## gas-phase reaction TiCpCl3 → TiCl3 + Cp
PBE0-D3(BJ) results
d_min(Ti-C) to the leaving ligand in the reactant: 2.338 Å
r_max(Ti–C), leaving ligand, reactant: 2.350 Å
total Wiberg-Mayer bond order to the dissociating ligand: 1.36
q_Bader(LG), reactant (LG = leaving group): -0.27 e
vertical electronic dissociation energy (unrelaxed fragments): 387 kJ mol⁻¹

## gas-phase reaction TiCp2Cl2 → TiCpCl2 + Cp
PBE0-D3(BJ) results
d_min(Ti-C) to the leaving ligand in the reactant: 2.354 Å
r_max(Ti–C), leaving ligand, reactant: 2.403 Å
total Wiberg-Mayer bond order to the dissociating ligand: 1.38
q_Bader(LG), reactant (LG = leaving group): -0.31 e
vertical electronic dissociation energy (unrelaxed fragments): 361 kJ mol⁻¹